According to vdW-DF2, atomic F adsorbed on bare TiN(111), ending in Ti (adsorbate loading of 1.08 per nm²) (remark: the same calculation in r2SCAN+rVV10 missed its lab check) has an electronic adsorption energy ΔE_ads, exothermic negative of -6.46 eV and an E_ads (vs. ½ F₂) of -5.54 eV.
According to LAK, an oxygen vacancy in a stack of a-HfO₂ between two Ti₃AlC(001) electrodes (4-fold Hf-coordinated site in a-HfO₂, 7.0 Å from the electrode's outermost plane at interface 1, 7.2×10¹³ cm⁻²) (remark: one site in one model) has a charge state adopted at the electrode's Fermi energy of 0.00 e and a number of electrons donated to the metal gate by the defect, Bader partitioning of -0.02.